- Zr2Fe3Ir intermetallic (P63/mmc), (11-20)-oriented surface, slab: large: RPBE adsorption energy of O by RPBE -2.497 eV
- TiW3B4 (titanium tungsten boride) (Amm2), (211)-oriented surface, slab: large: RPBE adsorption energy of O by RPBE -1.208 eV
- Ta4AlC3 (P63/mmc), (0001) surface, slab: large: RPBE adsorption energy of O by RPBE -1.871 eV
- Fe2Pt3Al (Cmmm), (132) surface: RPBE adsorption energy of O by RPBE -0.05 eV
- (0001)-oriented hexagonal iron germanide surface: RPBE adsorption energy of O by RPBE 0.188 eV
- Rb2SnAs2 (rubidium tin arsenide) (Ibam), (010)-oriented surface: RPBE (remark: relaxed again to a volume 13% larger than its try's) adsorption energy of O by RPBE 0.51 eV, adsorption energy of CO by RPBE -0.13 eV, adsorption energy of O less that of CO by RPBE 0.64 eV
- Gd2Mo2O7 (Fd-3m), (111) surface: RPBE adsorption energy of O by RPBE -0.05 eV, adsorption energy of N by RPBE 0.54 eV, adsorption energy of N less that of O by RPBE 0.59 eV
- B2 CoGa (Pm-3m), (110) surface: RPBE adsorption energy of O by RPBE 0.307 eV